Computed values

## ordered W₀.₅Mo₀.₅Se₂ [P6̄m2]
GFN1-xTB (tight binding) results
remark: doubtful: it relaxed to a cell whose proportions differ from the given one's by over 8%; without LO-TO splitting
highest zone-center phonon frequency: 305 cm⁻¹

## Zr2AlN3 [I4/mmm]
PBEsol results
density: 6.389 g/cm³
mean distance to the nearest neighbour: 2.116 Å
lattice constant a: 3.134 Å
lattice constant c: 13.31 Å
mean distance from the Al site to its 6 nearest neighbours: 2.148 Å

## BaMn₃SnO₉ [P6̄c2]
PBE+U results
formation energy: -1.9 eV per atom

## YGaAlN3 [Cm], Cm order with 29% unlike pairs
PBE results
density: 4.809 g/cm³
mean distance to the nearest neighbour: 1.987 Å
lattice constant a: 5.859 Å
lattice constant b: 10.26 Å
lattice constant c: 10.46 Å
β of the conventional cell: 90.00 °

## ZnTlInO₄ [R3m]
PBE results
shear modulus (Hill average): 34.69 GPa
Young's modulus (Hill average): 95.08 GPa
elastic constant C11: 179.7 GPa
elastic constant C12: 118.2 GPa
elastic constant C13: 86.57 GPa
elastic constant C33: 164.9 GPa

## YAlO₃ (yttrium orthoaluminate) [R3̄c], +1.5% uniaxial strain along [0001]
PBE results
energy relative to the unstrained cell: 2.336 meV/atom
uniaxial stress, positive in tension: 4.779 GPa

## SrBiO₂I [Cmcm], -1% uniaxial strain along [100]
r2SCAN results
hole mass (harmonic mean over directions): 1.577 m_e

## Ag3Cu5O4 [Cm], -1.5% biaxial strain in the (001) plane
PBEsol results
remark: doubtful: the gap is so narrow that the bands may be inverted
hole mass (harmonic mean over directions): 0.522 m_e